DFT results

r²SCAN + SOC gives holes in AgGaTeSe (I212121) (remark: The undoped crystal's own electrons and holes change the coefficient by 10 μV/K or more up to 10¹⁸ per cm³ at 900 K, and the second set's often at heavier doping and lower temperature too. Those values hang on the gap, and on giving electrons and holes the same relaxation time. r2SCAN usually makes a gap too narrow. HSE06 gives these bands a gap of 1.18 eV) a S (600 K, doping 1e+18 cm⁻³) of 572 uV/K, a S (600 K, doping 1e+19 cm⁻³) of 379 uV/K, a S (600 K, doping 1e+20 cm⁻³) of 207 uV/K and a S (600 K, doping 1e+21 cm⁻³) of 87 uV/K. r²SCAN + SOC gives electrons in the conduction band of As1 Te1 Y1 (Pnma) (remark: The undoped crystal's own electrons and holes change the coefficient by 10 μV/K or more up to 10²⁰ per cm³ at 300 K, up to 10²⁰ at 600 K and up to 10²⁰ at 900 K, and the second set's often at heavier doping and lower temperature too. Those values hang on the overlap, and on giving electrons and holes the same relaxation time. r2SCAN can close a real gap. HSE06 gives these bands no gap) a S (600 K, doping 1e+18 cm⁻³) of -23 uV/K, a S (600 K, doping 1e+19 cm⁻³) of -23 uV/K, a S (600 K, doping 1e+20 cm⁻³) of -26 uV/K and a S (600 K, doping 1e+21 cm⁻³) of -40 uV/K.